First-principles data

Within MACE-MPA-0+D3(BJ) (machine-learned potential), K1 Mg4 Sb3 (R-3m, no. 166) (+3% (0001) biaxial strain) is found to have a wavenumber of the lowest-lying optical phonon at the Brillouin zone centre (negative if imaginary) of 47.08 cm^-1.

Within EAM (force field), hcp Ru (+3% strain along [11-20], no Poisson relaxation) is found to have a wavenumber of the lowest-lying optical phonon at the Brillouin zone centre (negative if imaginary) of 173.0 cm^-1.

Within GFN1-xTB (tight binding), C1 Si5 (P3m1, no. 156) is found to have a wavenumber of the lowest-lying optical phonon at the Brillouin zone centre (negative if imaginary) of 94.99 cm^-1.

Ag1 Co2 Zr2 (Immm, no. 71) (-0.75% (001) biaxial strain) was studied in PET-OMat-S (machine-learned potential), where its wavenumber of the lowest-lying optical phonon at the Brillouin zone centre (negative if imaginary) equals 106.6 cm^-1.

Within HSE06, S1 Se1 Zn2 (P-4m2, no. 115) (pressurized to 3 GPa) is found to have a wavenumber of the lowest-lying optical phonon at the Brillouin zone centre (negative if imaginary) of 61.64 cm^-1.

C2 N4 Si1 (Pn-3m, no. 224) was studied in HSE06, where its wavenumber of the lowest-lying optical phonon at the Brillouin zone centre (negative if imaginary) equals -46.27 cm^-1.

Within PBEsol, Au4Ag2ZnCd (I4/mmm) (+3% uniaxial strain along [110]) is found to have a wavenumber of the lowest-lying optical phonon at the Brillouin zone centre (negative if imaginary) of 55.13 cm^-1.

TaNb6Pd (I4/mmm) was studied in HSE06, where its wavenumber of the lowest-lying optical phonon at the Brillouin zone centre (negative if imaginary) equals 106.4 cm^-1.

Cd1 Hg1 Mg1 Te4 Zn1 (Pm, no. 6) was studied in r2SCAN, where its wavenumber of the lowest-lying optical phonon at the Brillouin zone centre (negative if imaginary) equals 26.09 cm^-1.

Ba1 Ni1 Pt2 (R-3m, no. 166) was studied in HSE06, where its wavenumber of the lowest-lying optical phonon at the Brillouin zone centre (negative if imaginary) equals 27.00 cm^-1.

Hg3 Mg1 S4 (P3m1, no. 156) (+2.25% [1-100]/[0001] shear strain) was studied in r2SCAN, where its wavenumber of the lowest-lying optical phonon at the Brillouin zone centre (negative if imaginary) equals 20.35 cm^-1.

Na1 S2 Y1 (R-3m, no. 166) was studied in PBEsol, where its wavenumber of the lowest-lying optical phonon at the Brillouin zone centre (negative if imaginary) equals 128.2 cm^-1, its isotropic average of the lattice thermal conductivity tensor at 300 K equals 4.790 W/(m K), its lattice thermal conductivity perpendicular to the c axis at 300 K equals 6.027 W/(m K), its c-axis phonon thermal conductivity κ_ph at T = 300 K equals 2.316 W/(m K) and its Tr(κ_L)/3 at 300 K with zero isotopic mass variance equals 4.807 W/(m K).

Ba4PbTe5 (I4/mmm) was studied in PET-OMat-S (machine-learned potential), where its wavenumber of the lowest-lying optical phonon at the Brillouin zone centre (negative if imaginary) equals -58.48 cm^-1.

Mg1 O6 Sr5 (C2/m, no. 12) (+2% (100) biaxial strain) was studied in r²SCAN+D3(BJ)-ATM, where its wavenumber of the lowest-lying optical phonon at the Brillouin zone centre (negative if imaginary) equals -112.1 cm^-1, its average ε_∞ equals 3.532 and its n_avg (long-wavelength limit, mean over directions) equals 1.879.

Within LDA, LiCa4B3N6 (Im-3m) is found to have a wavenumber of the lowest-lying optical phonon at the Brillouin zone centre (negative if imaginary) of 146.7 cm^-1, an average ε_∞ of 4.606, a n_avg (long-wavelength limit, mean over directions) of 2.146 and an extraordinary minus ordinary refractive index of 0.000.

Sb2 Se5 Si2 Te1 (P1, no. 1) was studied in rVV10, where its wavenumber of the lowest-lying optical phonon at the Brillouin zone centre (negative if imaginary) equals 36.56 cm^-1.

C1 Cu1 Mg1 Ni2 (P4/mmm, no. 123) was studied in PET-OMat-S (machine-learned potential), where its wavenumber of the lowest-lying optical phonon at the Brillouin zone centre (negative if imaginary) equals 113.8 cm^-1.

Ag1 Sn1 Zr2 (I4/mmm, no. 139) was studied in PBEsol, where its wavenumber of the lowest-lying optical phonon at the Brillouin zone centre (negative if imaginary) equals 106.7 cm^-1, its 300 K lattice-scattering resistivity in the basal plane equals 23.37 uOhm cm, its c-axis electron-phonon resistivity at 300 K equals 77.76 uOhm cm, its λ equals 0.440 and its electronic MFP λ_e (T = 300 K) equals 4.176 nm.

Within PBEsol, Cu4 Rh1 Ti1 (F-43m, no. 216) is found to have a wavenumber of the lowest-lying optical phonon at the Brillouin zone centre (negative if imaginary) of 91.33 cm^-1, a λ of 0.305 and an electronic MFP λ_e (T = 300 K) of 4.315 nm.

Ni1 O6 Sn2 Zn1 (R3, no. 146) was studied in r2SCAN, where its wavenumber of the lowest-lying optical phonon at the Brillouin zone centre (negative if imaginary) equals 127.5 cm^-1.

Within MACE-MPA-0 (machine-learned potential), As1 Ca2 Cu2 Sb1 (P-6m2, no. 187) (-1.2% (10-10) biaxial strain) is found to have a wavenumber of the lowest-lying optical phonon at the Brillouin zone centre (negative if imaginary) of 52.67 cm^-1.

Within HSE06, Cu2 Pd1 Sn4 (R-3m, no. 166) is found to have a wavenumber of the lowest-lying optical phonon at the Brillouin zone centre (negative if imaginary) of 56.18 cm^-1.

3R-MoSe2 (R3m) (+1% uniaxial strain along [1-100]) was studied in GFN1-xTB (tight binding), where its wavenumber of the lowest-lying optical phonon at the Brillouin zone centre (negative if imaginary) equals 129.3 cm^-1.

YCu2P2 (P-3m1) was studied in PBEsol, where its wavenumber of the lowest-lying optical phonon at the Brillouin zone centre (negative if imaginary) equals 94.46 cm^-1, its 300 K lattice-scattering resistivity in the basal plane equals 12.93 uOhm cm, its c-axis electron-phonon resistivity at 300 K equals 13.69 uOhm cm, its λ equals 0.287 and its electronic MFP λ_e (T = 300 K) equals 10.27 nm.